In4GaP3Bi2 (Imm2) / DFT-r2SCAN (remark: without LO-TO splitting) / top optical phonon 303 cm⁻¹
ZrIr2Pd (P4/mmm, No. 123) / HSE12s (remark: without LO-TO splitting) / top optical phonon 220 cm⁻¹
Al4P3As (Amm2, No. 38) / WC (remark: doubtful: it includes the strain energy of another functional's geometry) / energy of formation -0.56 eV per atom
Sn3Si7 (I-4m2, No. 119) / SevenNet-l3i5 (machine-learned potential) (remark: without LO-TO splitting) / top optical phonon 429 cm⁻¹
Al4N3As (R-3m, No. 166) / DFT-HSE06 / computed band gap 0.00 eV
ZrAuGa2 (P4/mmm, No. 123) / DFT-PBEsol (remark: doubtful: the k-mesh, or the interpolation on it, may be too coarse) / density of states within about 0.2 eV of the Fermi level 0.358 states/eV per atom
Mg2YSi2 (P4/mmm, No. 123), +1.6% isotropic strain within the (001) plane / DFT-r2SCAN / strain normal to the (001) plane -0.449 %
Na2LiZr3Rh3Sn3 (Imm2, No. 44) / HISS / longitudinal speed of sound in a polycrystal 5.372 km/s / transverse speed of sound in a polycrystal 3.009 km/s / elastic Debye temperature 385.9 K